DFT results

With PBEsol+SOC, we obtain for arsenic-site palladium (Pd_{As}) (6-fold site) in monoclinic As2Se3 [C2/m] (sublattice concentration 1/12) (remark: doubtful: the moment doesn't fit the electron count, so bands are partly filled on this k-mesh) a calculated largest eigenvalue gap in the neighborhood of the Fermi level of 0.282 eV and a calculated energy separation between the highest filled and lowest empty states of 0.000 eV. As measured, undoped As2Se3 (amorphous) has an optical gap of 1.75 eV (approximate).